Computed values

crystal & space group & case & method & remark & electron affinity (EA) [eV] \\
\hline
SnSSe & C2/m, #12 & 2D slab, 1-layer & PBE+D3(BJ) & - & 5.28 \\
(001) ordered Si0.5Ge0.5 surface & Pmma, #51 & hydrogen-terminated film, 16.5 Å thick & LDA & - & 4.01 \\
CsKO & F-43m & (110) surface, 4.7 Å film & PBE+D3(BJ) & - & 1.24 \\
(001) pseudobrookite-type magnesium dititanate surface & - & t_film = 5.1 Å & WC & - & 3.47 \\
(110) YScN2 surface & P4/mmm, #123 & t_film = 7.1 Å & PBE & - & 2.98 \\
Sb3Ga3Se6Te2S & - & 2D slab & HSE06@PBE & doubtful & 4.22 \\
(010) ordered AlP0.75As0.25 surface & Cm, #8 & t_film = 9.8 Å & PBE+D3(BJ) & - & 4.69 \\
(10-10) Na2ThF6 surface & P-62m, #189 & t_film = 10.4 Å & r²SCAN+D4 & - & 1.11 \\
Hf2SnS6 & C2/m, #12 & 2D slab, 1-layer & HSE06@PBE & - & 5.18 \\
(010) ordered GeS0.2Te0.8 surface & Cm, #8 & t_film = 4.2 Å & PBE & - & 3.98 \\
(11-20) ordered In0.4Ga0.4Al0.2Sb surface & R3m, #160 & t_film = 9.0 Å & HSE06 & - & 3.71 \\
Pb3Sn2SSe4 & R3m & (11-20) surface, 8.5 Å film & r2SCAN & - & 3.38 \\
(11-20) ordered In0.5Ga0.5P0.5Sb0.5 surface & R3m, #160 & t_film = 4.3 Å & PBE & - & 3.67 \\
(11-20) MgPbO3 surface & R3c, #161 & t_film = 8.1 Å & PBEsol & - & 6.01 \\
ZrTiO4 & P2/c & (001) surface, 7.7 Å film & LDA & - & 3.98 \\
(100) ordered Sn0.5Si0.5O2 surface & P-421m, #113 & t_film = 4.5 Å & HSE06@PBE & - & 4.99 \\